Simulation summary

When BaCaAsH in P63mc, no. 186 is calculated with DFT-HSE06, the calculated Eg^dir is 2.44 eV and the calculated band gap with SOC is 2.34 eV.